Calculated properties

At the transition-state theory on HSE06-D3(BJ)//r2SCAN+rVV10 (no better than guessing on published processes) level, the initial uptake of tricarbonyl(trimethylenemethane)ruthenium after the inhibitor ethanol (100 Pa; a layer with a one-molecule gap in each cell wherever it stays) on Cu₂O(100) (native Cu oxide model, 5.6 bridging OH/nm²) vs. a-SiO₂ (4.1 OH/nm²) (precursor pressure of 10 Pa) (remark: r2SCAN+rVV10 missed its lab check on sticking probabilities; first steps on ideal surfaces, not a film's selectivity; one patch of a glass that a learned potential made; the limits are for a further step that takes 1 s or no time; the reference surface relaxed to a lower form; the slab has a lower form; this approach missed its lab check on selectivity; uptake on oxidised Cu may be too low) shows a lower-bound log₁₀ uptake-rate ratio, oxidised Cu/SiO₂, at 150 °C of -24.2, a lower-bound log₁₀ uptake-rate ratio, oxidised Cu/SiO₂, at 250 °C of -22.1, a lower-bound log₁₀ uptake-rate ratio, oxidised Cu/SiO₂, at 350 °C of -20.5, an upper limit of log10 of the uptake rate on oxidised Cu over that on SiO₂ at 150 °C of -18.2, an upper limit of log10 of the uptake rate on oxidised Cu over that on SiO₂ at 250 °C of -12.4 and an upper limit of log10 of the uptake rate on oxidised Cu over that on SiO₂ at 350 °C of -8.2.